DFT results

1. 1T-HfS2 [P-3m1]: DFT-LDA computed min. direct gap 1.592 eV
2. TiPtSi [F-43m]: HSEsol computed min. direct gap 2.613 eV
3. GaBNP [R3m]: HSE06@PBE computed min. direct gap 1.532 eV
4. AsN [Cmc21], sheet, 3 layers: rev-vdW-DF2 computed min. direct gap 1.729 eV